With r2SCAN+U shifted to the HSE06 gap, we obtain for KTl$_2$MoF$_6$ (Fm$\bar{3}$m) a refractive index n (λ → ∞) of 1.73, a high-frequency dielectric constant of 3.01, an index of refraction at 589 nm of 1.77, a direct-transition absorption onset at α = 1 × 10⁴ cm⁻¹ of 4.17 eV, a theoretical excess of the optical onset over the energy gap of 1.83 eV and a direct-transition absorption onset at α = 10 × 10⁴ cm⁻¹ of 5.32 eV.
Calculations on PbRhPuO6 (P-31c) with DFT (r2SCAN) yield an electron effective mass of 7.10 mₑ.
With DFT (r2SCAN), we obtain for Sc$_2$WMn$_3$ (C2/m) a magnetic moment of 0.00 μ_B/atom.
Calculations on C$_{14}$H$_{16}$N$_2$O$_4$ (Pc) with r2SCAN+rVV10 shifted to the HSE06 gap yield a direct-transition absorption onset at α = 1 × 10⁴ cm⁻¹ of 5.00 eV, a theoretical excess of the optical onset over the energy gap of 0.71 eV, a direct-transition absorption onset at α = 10 × 10⁴ cm⁻¹ of 5.34 eV, a linear absorption coefficient (direct transitions, 589 nm) of 0.00 per μm and an ideal solar cell efficiency for a 0.5 μm thick absorber with direct absorption only of 0.0 %.
With DFT (r2SCAN), we obtain for Li$_2$Sr$_6$Cr$_2$ON$_8$ (P$\bar{1}$) an abs(C$_Q$) for Cr of 3.88 MHz, a highest ν$_{NQR}$(Cr) of 2.05 MHz, a V$_{zz}$(O) of -2.85 ×10²¹ V/m², an asymmetry parameter of the electric field gradient at O of 0.95, an abs(C$_Q$) for O of 1.77 MHz and a highest ν$_{NQR}$(O) of 0.471 MHz.
Calculations on Zr$_2$BBi (P6$_3$/mmc) with DFT (r2SCAN) yield an electronic density of states N(E$_F$) with SO coupling of 0.51 per eV per atom.
Calculations on Tl$_2$Gd$_3$Cu$_5$S$_8$ (Cm) with DFT (r2SCAN) yield a maximum integrated spin magnetization within an atomic sphere of 6.95 Bohr magnetons.
Calculations on Pd3Te2Se6 (R-3) with DFT (r2SCAN) yield a shear modulus of 17.3 GPa, a Young modulus of 47.3 GPa, a ν of 0.37, a ρ of 6.75 g/cm³, a bulk modulus of 58.2 GPa and a universal elastic anisotropy (A$_U$) of 0.29.